{"compound": "K3V5O14", "space_group": "P-1", "method": "DFT (r2SCAN)", "shear modulus of elasticity [GPa]": 7, "modulus of elasticity [GPa]": 18}
{"compound": "Li₃YN₂", "space_group": "Ia-3", "method": "DFT (r2SCAN)", "net magnetization [Bohr magnetons per atom]": 0.0}
{"compound": "ZrMoGe", "space_group": "Cmce", "method": "DFT (r2SCAN)", "compression modulus [GPa]": 165}
{"compound": "Sc₂PdGa₈", "space_group": "P4/mmm", "method": "DFT (r2SCAN)", "net transport spin polarization along the majority-spin direction [%]": 0.00, "ωp,min over all directions [eV]": 3.81, "intraband plasma frequency maximised over crystal directions [eV]": 6.01, "product of bulk resistivity and electron mean free path [10⁻¹⁶ Ω m²]": 13.4, "resistivity times electron mean free path along the axis where the product is smallest [10⁻¹⁶ Ω m²]": 11.1, "ρ × λ (worst-case axis) [10⁻¹⁶ Ω m²]": 23.3}
{"compound": "PtP₃", "space_group": "Im-3", "method": "DFT (r2SCAN)", "E_f [eV atom⁻¹]": -0.4}
{"compound": "CoPd2Be15", "space_group": "P3m1", "system": "(02-21) surface, no spin", "method": "DFT (r2SCAN)", "surface formation energy [J/m^2]": 2.4}
{"compound": "La₂MgO₄", "space_group": "P4₂/ncm", "system": "(112) surface", "method": "DFT (r2SCAN)", "surface formation energy [J/m^2]": 1.1}
{"compound": "La₂NiIrB₂", "space_group": "P2₁", "method": "DFT (PBEsol)", "shear modulus of elasticity [GPa]": 32, "modulus of elasticity [GPa]": 87}
{"compound": "BeVO₂", "space_group": "P3m1", "method": "r2SCAN+U", "maximum local magnetic moment [Bohr magnetons]": 1.98, "magnetisation μ0M [T]": 0.00, "E(lowest non-FM order) − E(FM) [meV per magnetic atom]": -326}
{"compound": "Cd₂TeSe", "space_group": "P-4m2", "method": "r2SCAN+rVV10", "E_f [eV atom⁻¹]": -0.6}
{"compound": "AgScTe₂", "space_group": "R-3m", "method": "DFT (r2SCAN)", "mass density [g/cm3]": 6.30, "E_compound − E_competing phases [meV atom⁻¹]": 66, "crystal binding energy relative to isolated atoms [eV atom⁻¹]": 3.73}
{"compound": "ZrSe₂S", "space_group": "P2₁/m", "method": "r2SCAN+rVV10", "shear modulus of elasticity [GPa]": 24, "modulus of elasticity [GPa]": 59}